Calculated properties

[binary-encounter-Bethe (BEB) theory on Hartree-Fock orbitals with an ωB97M-V threshold] gaseous WHF2, name: difluorohydridotungsten (remark: not checked against measurements; Hartree-Fock's electronic state may differ from DFT's; a ground state's spin is unsure): electron-impact ionization rate coefficient (Maxwellian electrons, kT = 2 eV) = 1.6e-16 m³/s, electron-impact ionization rate coefficient (Maxwellian electrons, kT = 3 eV) = 1.2e-15 m³/s, electron-impact ionization rate coefficient (Maxwellian electrons, kT = 5 eV) = 7.7e-15 m³/s, electron-impact ionization rate coefficient (Maxwellian electrons, kT = 10 eV) = 4.2e-14 m³/s
[LAK on r2SCAN geometries] am-InGaZnO4, O atom (bonded to 2 In and 1 Ga; 2.64 Å from the defect) at interstitial H (charge -1; as H on metal; nearest metals Ga at 1.8 Å, In at 1.9 Å, Ga at 2.7 Å, Zn at 3.0 Å and In at 3.1 Å) (remark: such values missed their lab check; a learned potential made the glass; usually not the lowest form at this charge): quadrupole coupling C_Q of ¹⁷O = 3.85 MHz
[r2SCAN+rVV10] wurtzite Al0.75Sc0.25N with Gd on 4.17% of the cation sites, stress-free, one quasi-random Al34Sc12Gd2N48 cell, uniform polarization reversal through the layered hexagonal structure (remark: not checked against measurements): switching barrier = 142.6 meV per formula unit, energy of the reversed state relative to the start, with the dopants left in place = 8.8 meV per formula unit
[r2SCAN+rVV10] CHF3 adsorbed on bare Si(100), with buckled dimers (p(2×2)), coverage 0.85 per nm², intact: deformation energy of the surface = 0.00 eV, deformation energy of the adsorbate = 0.00 eV, interaction energy of the deformed adsorbate and surface = -0.27 eV, nonlocal dispersion term of the adsorption energy = -0.14 eV, zero-point energy change on adsorption = 0.01 eV, highest harmonic wavenumber of the adsorbate = 3112 cm-1
[RPBE//rev-vdW-DF2] the reaction MoCp(CO)2(NO)(g) + 4 HCOOH(g) → Mo(s) + 11 CO(g) + 13/2 H2(g) + 1/2 N2(g) (remark: this method missed its lab check, putting depositions too far uphill): electronic reaction energy = 9.67 eV, reaction free energy with each gas at 1 bar (200 °C) = -0.92 eV, reaction free energy with each gas at 1 bar (300 °C) = -2.74 eV, reaction free energy with each gas at 1 bar (400 °C) = -4.56 eV
[r²SCAN] AlN with the flat-layer hexagonal structure, held unbuckled, -1% biaxial strain relative to the wurtzite phase's (0001) plane (remark: the same calculation in HSE06 missed its lab check): theoretical band gap = 4.4 eV
[r2SCAN+rVV10//rev-vdW-DF2] the reaction Rh(MeCp)(chd)(g) + 5/4 HCHO(g) → Rh(s) + 2 C6H6(g) + 5/4 CO(g) + 11/4 H2(g), chd: 1,3-cyclohexadiene (remark: this method missed its lab check, putting depositions too far uphill): electronic reaction energy = 0.44 eV, reaction free energy with each gas at 1 bar (200 °C) = -2.39 eV, reaction free energy with each gas at 1 bar (300 °C) = -2.87 eV, reaction free energy with each gas at 1 bar (400 °C) = -3.35 eV
[r2SCAN+rVV10 on rescaled PBEsol geometries] Ru in P63/mmc, (40-43) surface, unreconstructed, terrace ending in a close pair of planes, vicinal to (10-11), second lowest-energy edge termination in PBEsol, whose least coordinated atom is Ru with 6 neighbours (remark: not checked against measurements; run without spin, though a magnetic state lies lower): work function = 4.8 eV [lab value: Ru (hcp, P63/mmc): work function = 4.71 eV (298 K)]
[r²SCAN] amorphous InGaZnO_x (In/Ga/Zn molar ratio 1/3/2), Ga atom (bonded to 4 O at 1.79 to 1.93 Å), pristine structure from quench run 2 (remark: such values missed their lab check; a learned potential made the glass): quadrupole coupling C_Q of ⁷¹Ga = -22.2 MHz, field-gradient asymmetry η = 0.69
[transition-state theory on HSE06-D3(BJ)//r2SCAN+rVV10 (no better than guessing on published processes)] bare buckled-dimer Si(100)-p(2×2) vs a-Al2O3 (7.2 OH/nm²), initial uptake of methylsilane with no inhibitor, precursor partial pressure 10 Pa (remark: r2SCAN+rVV10 missed its lab check on sticking probabilities; first steps on ideal surfaces, not a film's selectivity; one patch of a glass that a learned potential made; the limits are for a further step that takes 1 s or no time; the slab has a lower form; this approach missed its lab check on selectivity; uptake on Al2O3 may be too high; uptake on bare Si may be too low): lower limit of log10 of the uptake rate on bare Si over that on Al2O3 (600 °C) = 3.5, upper limit of log10 of the uptake rate on bare Si over that on Al2O3 (600 °C) = 4.6
[harmonic transition-state theory on optB88-vdW//rev-vdW-DF2] reaction Ni(tmeda)Cl2* + SiCl3* → Ni(tmeda)Cl* + SiCl4* on Si-terminated NiSi2(111), tmeda: tetramethylethylenediamine (remark: the same calculation in rev-vdW-DF2 missed its lab check on barriers; close to its periodic image, so may depend on the cell's size; the path may rise further; only an estimate, as no saddle converged): log10 of the forward rate constant in s⁻¹ (200 °C, per site at unit coverages) = 6.5, log10 of the forward rate constant in s⁻¹ (300 °C, per site at unit coverages) = 7.5, log10 of the forward rate constant in s⁻¹ (400 °C, per site at unit coverages) = 8.2, log10 of the backward rate constant in s⁻¹ (300 °C, per site at unit coverages) = 2.5
[HISS] (Al2Ga)≡N• dangling bond near the SiO2/polar Al0.25Ga0.75N interfaces, in Al0.25Ga0.75N, 1.0 Å from interface 2 (SiO2 on N-face Al0.25Ga0.75N(000-1)), E_F at the Al0.25Ga0.75N VBM, referenced to molecular H2 (remark: one site in one model; not checked against measurements): formation energy from the H-passivated site (charge 0) = 2.60 eV, formation energy from the H-passivated site (charge -1) = 4.83 eV
[ωB97M-V//r2SCAN+rVV10] amorphous Al2O3 with 7.2 OH per nm², reaction SiMe3Cl → SiMe3* + Cl* (SiMe3Cl = chlorotrimethylsilane), 1.11 nm² cell (remark: not checked against measurements; one patch of a glass that a learned potential made; the slab has a lower form): reaction energy (from the separated reactants to the adsorbed products) = -0.53 eV
[RPBE//r2SCAN+rVV10] bare W(110), reaction WCl4* → WCl3* + Cl* (further dissociation; following WCl5 → WCl4* + Cl*; the grafted W is bonded to four W of the surface), 1.13 nm² cell (remark: not checked against measurements; other bonds change too): reaction energy = -1.57 eV
[r2SCAN+rVV10] one Cr atom on a free-standing trigonal-prismatic (1H) MoTe2 monolayer missing one Te atom from its upper face (remark: not checked against measurements; from below, a trap on the path costs more to leave): barrier to pass through the sheet from where it lands (from above) = 2.94 eV, barrier to pass through the sheet from where it lands (from below) = 1.28 eV
[HSE] 4H-SiC, F_i–N_C pair, 4H polytype, charge +1, spin 1/2, on the quasi-cubic site of C, about Cs symmetry, nucleus: Si with 4 C at 1.87 to 1.88 Å, 3.94 Å from the atom with the most spin, mean of 2 alike (remark: this charge is never the stable one; rough, as it's sensitive to the k-mesh; the isotropic part lacks core polarization): principal ²⁹Si hyperfine value (smallest in size) = -3.03 MHz, principal ²⁹Si hyperfine value (middle in size) = -3.24 MHz, principal ²⁹Si hyperfine value (largest in size) = -7.10 MHz
[DD-PBE0 on r2SCAN geometries] excess Li atom in non-crystalline ZnSnO3, Fermi energy at midgap (remark: not checked against measurements; a learned potential made the glass): most stable charge state = 1 e
[PBE0-D3(BJ)] gas-phase reaction SiH3N(C(CH3)(NCH(CH3)2))(CH(CH3)2) → HiPr-amd + SiH2, HiPr-amd: N,N'-diisopropylacetamidine: magnitude of the transition state's imaginary frequency = 1360 cm-1, Si-H distance in the transition state (breaking bond) = 1.74 Å, Si-N distance in the transition state (breaking bond) = 2.759 Å, N-H distance in the transition state (forming bond) = 1.335 Å
[r²SCAN] TaN in P-62m, Cl_i, a further low-energy defect structure, host N dislodged to an off-lattice position by Cl taking its site, 5 Ta and 6 N around the Cl atom, which lies 0.16 Å from the closest ideal N site: shortest Cl-Ta distance = 2.27 Å, shortest Cl-N distance = 2.34 Å
[r2SCAN+rVV10] amorphous SiO2 with 4.1 OH per nm², reaction O-H* + HfCp(OMe)3 → O-Hf(C5H5)(OMe)2* + MeOH (HfCp(OMe)3 = (cyclopentadienyl)trimethoxohafnium) at a full inhibitor layer of acetic acid (bound by AcOH + OH* → C2H3O2* + H2O; 3.4 per nm²), 1.45 nm² cell (remark: one patch of a glass that a learned potential made; the slab has a lower form): reacting H-O distance at the transition state (shorter of two) = 1.09 Å, reacting H-O distance at the transition state (longer of two) = 1.35 Å, reacting Hf-O distance at the transition state (shorter of two) = 2.19 Å, reacting Hf-O distance at the transition state (longer of two) = 2.86 Å
[DFT-LDA] antipolar orthorhombic (Pbca) Hf0.5Zr0.5O2, clamped to the polar phase's (001) plane at -3% biaxial strain, in its own lowest orientation, one quasi-random Hf16Zr16O64 cell (remark: not checked against measurements): shortest edge of the pseudocubic cell = 4.847 Å, middle edge of the pseudocubic cell = 5.042 Å, longest edge of the pseudocubic cell = 5.237 Å
[GGA-PBEsol] tetragonal MoSi2, V_Si (remark: not checked against measurements): relaxation volume = -3.3 Å³, slope of the formation energy with tensile biaxial strain in the (001) plane = 253 meV/%, slope of the formation energy with tensile strain under uniaxial stress along [100] = 94 meV/%
[DD-RSH-CAM] Ta3N5 in Cmcm, As on N's site, on the 8f site with 4 Ta neighbours at a mean 2.12 Å (remark: this charge state isn't settled): distance from the As atom to its nearest neighbour, N (charge +6) = 1.82 Å, displacement of the As atom from the lattice site (charge +6) = 2.46 Å, distance from the As atom to its nearest neighbour, N (charge +5) = 1.84 Å, displacement of the As atom from the lattice site (charge +5) = 2.19 Å, distance from the As atom to its nearest neighbour, N (charge +4) = 1.89 Å, displacement of the As atom from the lattice site (charge +4) = 2.12 Å
[ωB97M-V] the gas-phase reaction W(NtBu)2(OtBu)2 → W(NtBu)2(OH)(OtBu) + Me2C=CH2 (remark: not checked against measurements): activation enthalpy at 298 K (one step) = 219.1 kJ/mol, Gibbs energy of activation at 298 K and 1 bar (one step) = 214 kJ/mol, Gibbs energy of activation at 500 K and 1 bar (one step) = 211 kJ/mol, Gibbs energy of activation at 700 K and 1 bar (one step) = 208 kJ/mol, activation entropy at 298 K and 1 bar (one step) = 17 J/(mol K)